At the r2SCAN+rVV10 level, (2,4-dimethylpentadienyl)(ethylcyclopentadienyl)ruthenium adsorbed on Si(100)-(2×1), with one Cl on each dimer atom (undissociated, 0.85 molecules/nm²) (remark: the gap nearly closes, so it's sensitive to the cell and method) shows a d<sub>min</sub>(Ru_ads···Cl_surf), nonbonded of 3.76 Å, a largest Ru-C bond length change upon adsorption of -0.045 Å and a largest change in d(C–C) from the free to the adsorbed molecule of -0.015 Å.

At the r2SCAN+rVV10 level, RuCp2 adsorbed on Ge(100)-(2×1), with one Cl on each dimer atom (undissociated, 0.78 molecules/nm²) (remark: the gap nearly closes, so it's sensitive to the cell and method) shows a d<sub>min</sub>(Ru_ads···Cl_surf), nonbonded of 3.78 Å and a largest Ru-C bond length change upon adsorption of 0.014 Å.